Simulation summary

- monoclinic HfZr$_2$SSe$_5$ (Cm): DFT-LDA (remark: doubtful: it includes the strain energy of another functional's geometry) energy of mixing from Zr3SSe5 and Hf3SSe5 in the P31m structure 0.238 meV/atom